First-principles data

| Crystal | Symmetry | Case | Functional | Remark | Result | lab value |
|---|---|---|---|---|---|---|
| ordered ZnS$_{0.5}$Te$_{0.5}$ | I$\bar{4}$2d, #122 | - | DFT-r2SCAN | - | relative permittivity ε$_{r}$ (electronic contribution, averaged over directions) 6.775; directionally averaged long-wavelength refractive index 2.603; double refraction (n$_{e}$ − n$_{o}$) 0.019 | - |
| RbKAuP | P2$_{1}$/m, #11 | - | DFT-r2SCAN | doubtful | relative permittivity ε$_{r}$ (electronic contribution, averaged over directions) 5.950; directionally averaged long-wavelength refractive index 2.439 | - |
| SnC | P3m1, #156 | +2.4% biaxial strain in (0001), no Poisson relaxation | r²SCAN+D3(BJ)-ATM | doubtful | relative permittivity ε$_{r}$ (electronic contribution, averaged over directions) 10.18; directionally averaged long-wavelength refractive index 3.191 | - |
| SiO2 | P6322 | - | r²SCAN+D4 | doubtful: the cells may differ in a second way, such as a distortion that only some of them made, so their differences needn't come from the stated change | relative permittivity ε$_{r}$ (electronic contribution, averaged over directions) 2.098 | SiO2 (phase not stated): electronic permittivity = 2.3 (from n squared) |
| CaGa2Te4 | Cccm | - | DFT-r2SCAN | doubtful | relative permittivity ε$_{r}$ (electronic contribution, averaged over directions) 8.697; directionally averaged long-wavelength refractive index 2.949 | - |
| SrCaZnTeO$_{6}$ | Cm, #8 | - | DFT-PBEsol | - | relative permittivity ε$_{r}$ (electronic contribution, averaged over directions) 4.415; directionally averaged long-wavelength refractive index 2.101 | - |
| Zn5S2Te3 | I-4m2 | - | DFT-PBEsol | doubtful | relative permittivity ε$_{r}$ (electronic contribution, averaged over directions) 8.111; directionally averaged long-wavelength refractive index 2.848 | - |
| Rb$_{2}$BaSnI$_{6}$ | R3, #146 | - | DFT-r2SCAN | - | relative permittivity ε$_{r}$ (electronic contribution, averaged over directions) 3.578; directionally averaged long-wavelength refractive index 1.892; double refraction (n$_{e}$ − n$_{o}$) -0.004 | - |